Simulation summary

La4PtAu2Pb (Cm, monoclinic) by r2SCAN+rVV10+SOC (remark: doubtful: it includes the strain energy of another functional's geometry) → formation energy -0.91 eV/atom
Sr3CaAu2O4Cl2 (Pm, monoclinic) by SevenNet-l3i5 (machine-learned potential) → formation energy -2.12 eV/atom
Ta2Se3S3 (Pm) by r2SCAN+D3(BJ) → formation energy -0.88 eV/atom
NbCu2 (I4/mmm, tetragonal) by vdW-DF3-opt2 (remark: doubtful: it includes the strain energy of another functional's geometry) → formation energy 0.05 eV/atom
SrCaMg8Ge6 (I4/mmm) by r²SCAN → formation energy -0.44 eV/atom
Hf3Nb3B4 (Amm2, orthorhombic) by r²SCAN → formation energy -0.61 eV/atom
MnFeCo6Ni6 (P-6, hexagonal) by r²SCAN → formation energy -0.06 eV/atom
RbSeS2 (P1, triclinic) by PBEsol → formation energy -0.52 eV/atom
ZrNi2Cu (I4/mmm, tetragonal) by r²SCAN → formation energy -0.30 eV/atom
Ti6Ag3Au5 (Amm2, orthorhombic) by PBEsol → formation energy -0.32 eV/atom
Sn2HgO2Cl2 (C2/m, monoclinic) by MACE-MPA-0 (machine-learned potential) → formation energy -1.07 eV/atom
MoWNi8 (P2/m, monoclinic) by r2SCAN+rVV10 (remark: doubtful: it includes the strain energy of another functional's geometry) → formation energy 0.19 eV/atom
CuSn2GaO4 (C2/m, monoclinic) by HSE06 → formation energy -1.24 eV/atom
ZrCr3Mo3P4 (P-6m2, hexagonal) by AM05 (remark: doubtful: it includes the strain energy of another functional's geometry) → formation energy -0.60 eV/atom
In3Ge (I4/mmm, tetragonal) by RPA@r2SCAN → formation energy 0.17 eV/atom
Cr2ZnC (R-3m) by N12 (remark: doubtful: it includes the strain energy of another functional's geometry) → formation energy -0.08 eV/atom
In5N3P2 (R3m, rhombohedral) by PET-OMat-S (machine-learned potential) → formation energy 0.08 eV/atom
Cd4HgS4Se (Imm2, orthorhombic) by HSE06 → formation energy -0.68 eV/atom
CsAuSe3 (C2/c) by PBEsol → formation energy -0.47 eV/atom
Sc5AsSe5 (C2/m, monoclinic) by mBEEF (remark: doubtful: it includes the strain energy of another functional's geometry) → formation energy -1.77 eV/atom
SnGeSeTe (Cc, monoclinic) by LDA (remark: doubtful: it includes the strain energy of another functional's geometry) → formation energy -0.26 eV/atom
Bi4Te4SO (P2/m) by HSE06+D3(BJ) → formation energy -0.35 eV/atom
SrTa2O6 (C2/m) by MACE-MPA-0 (machine-learned potential) → formation energy -3.18 eV/atom
BaCaCuN (Cmcm, orthorhombic) by HSE06 → formation energy -0.38 eV/atom